DFT results

Compound & Space group & System & Functional & Energy of formation [eV per atom] & experiment \\
\hline
Cr$_{3}$BC & Cmcm & no spin & DFT-r2SCAN & -0.10 & - \\
RbNiFeF$_{6}$ & Imma & - & DFT-r2SCAN & -2.63 & - \\
CsSrBrCl$_{2}$ & P4/mbm & - & r²SCAN+rVV10 & -2.55 & - \\
CeMgF6 & Fm-3m & - & DFT-r2SCAN & -3.89 & - \\
Rb$_{2}$HgPtCl$_{6}$ & I4/mmm & - & DFT-r2SCAN & -1.33 & - \\
HfNi$_{3}$H$_{4}$ & Pmc2$_{1}$ & - & DFT-r2SCAN & -0.26 & - \\
Hg$_{2}$CdTe$_{3}$ & Cmc2$_{1}$ & - & r²SCAN+rVV10 & -0.27 & - \\
ScCrO$_{4}$ & I4$_{1}$/amd & - & r²SCAN+U & -2.65 & - \\
KOCN & R3m & - & DFT-r2SCAN & -1.07 & - \\
Tl$_{3}$Hg$_{3}$ScO$_{3}$ & C2/m & - & r²SCAN+rVV10 & -1.25 & - \\
Cs2NiVF6 & Fm-3m & - & DFT-r2SCAN & -2.79 & - \\
Ir5In12 & P4/mmm & - & DFT-r2SCAN & -0.25 & - \\
Zr$_{4}$BeC$_{4}$ & P3m1 & - & DFT-r2SCAN & -0.87 & - \\
CaRh$_{3}$Ge$_{2}$ & P6/mmm & - & DFT-r2SCAN & -0.76 & - \\
YCuTe$_{2}$ & P3m1 & - & DFT-PBE & -0.90 & - \\
Mg$_{2}$ZnS$_{2}$Br$_{2}$ & P3m1 & - & r²SCAN+rVV10 & -1.38 & - \\
AlF$_{3}$ & R$\bar{3}$m & - & DFT-r2SCAN & -3.60 & AlF3 (R-3c): formation enthalpy = -1510.4 kJ/mol (single crystal, 298.15 K, fluorine combustion calorimetry) \\
LaWO3 & Pnma & - & DFT-r2SCAN & -2.59 & - \\
half-Heusler VCoSn & F-43m & - & DFT-r2SCAN & -0.09 & - \\
cubic perovskite RbHgF3 & Pm-3m & - & DFT-PBE & -1.96 & - \\
PaURh$_{2}$ & F$\bar{4}$3m & - & DFT-r2SCAN & -0.66 & - \\
spinel FeInCrS$_{4}$ & - & - & DFT-r2SCAN & -0.79 & - \\
MnRhP & P-62m & - & DFT-PBE & -0.59 & - \\
FeMoO(PO4) & Pnma & - & r²SCAN+U & -2.14 & - \\